Calculated properties

crystal; symmetry; case; theory; remark; result
Nb5Ir7; Pmm2; Cu substituting for Ir (site 5 of 5), 1 in 14; HSEsol; -; average DOS within approximately ±0.4 eV of the Fermi level 0.647 states/eV per atom
LiMgH3; No. 148; -; r2SCAN; -; theoretical bandgap 4.5 eV
Co2In3; P-3m1; -; PBEsol; without LO-TO splitting; highest Γ-point phonon frequency 230 1/cm
W2RuNi; No. 139; -; r2SCAN+rVV10; -; average volume per atom 14 Å³/atom
CsNaC2; No. 57; neutral H interstitial defect, 32-atom cell; HSEsol; -; "theoretical largest energy gap near the Fermi level 3.652 eV; theoretical E_LUMO − E_HOMO 0.318 eV; M_tot per cell 1 Bohr magnetons; maximum local spin moment 0.065 Bohr magnetons"
In3CuAl3Ge2; No. 189; -; HSE06; -; average DOS within approximately ±0.4 eV of the Fermi level 0.340 states/eV per atom
YScAsTe; No. 160; (11-20) surface, 10.0 Å film; r2SCAN+D3(BJ)-ATM; -; electron work function 3.4 eV
Ba2LaAg6; No. 191; (10-10) surface, 14.4 Å film; r2SCAN; -; E_surf 0.7 J m⁻²
Mg3WN3; No. 63; (001) surface, 4.4 Å film; vdW-DF3-opt2; -; electron affinity χ 3.1 eV
Ga6P3As2Sb; Pm; neutral P vacancy (site 2 of 3), 24-atom cell; TASK; doubtful; "M_tot per cell 0.333 Bohr magnetons; maximum local spin moment 0.044 Bohr magnetons"
infinite-layer CaCuO2; -; Ca-site Zr, 1 in 8; PBEsol+DMFT; -; "highest long-lived on-site d-electron moment in the paramagnetic (PM) phase 0.097 Bohr magnetons; maximum short-time (τ = 0) d-shell moment 0.666 Bohr magnetons"
Sc3In5; Cmmm; Al substituting for In (site 3 of 3), 1 in 20; r2SCAN+SOC; -; average DOS within approximately ±0.4 eV of the Fermi level 0.569 states/eV per atom